H₂* dissociation to 2 H* on Mo(110) pre-covered with 7.1 F atoms/nm², 1.12 nm² surface supercell by harmonic transition-state theory on r²SCAN+rVV10//rev-vdW-DF2 (remark: the same calculation in rev-vdW-DF2 missed its lab check on clean surfaces' barriers; the saddle has no imaginary mode on a rigid slab; the saddle is mainly another motion than the bond's breaking) => log10 of the reverse reaction rate per site in s⁻¹ at unit coverages and 300 °C 5.0, log10 of the reactive uptake coefficient at 300 °C, excluding site blocking by the layer -0.7
the reaction MoO2I2* → MoO2I* + I* on Si-terminated hexagonal MoSi2(10-11) by harmonic transition-state theory on optB88-vdW//rev-vdW-DF2 (remark: the same calculation in rev-vdW-DF2 missed its lab check on barriers; the surface itself rearranges; it probably has a faster way to split) => log10 of the reverse reaction rate per site in s⁻¹ at unit coverages and 300 °C 7.0
Ru(PF₃)* dissociation into Ru* and PF₃* on P-precovered Ru(0001) (5.9 P/nm²), 1.02 nm² surface supercell by harmonic transition-state theory on RPBE//rev-vdW-DF2 (remark: the surface itself rearranges; an adsorbed state may be short-lived; the barrier may be too low, as DFT didn't follow the whole path) => log10 of the reverse reaction rate per site in s⁻¹ at unit coverages and 300 °C 9.0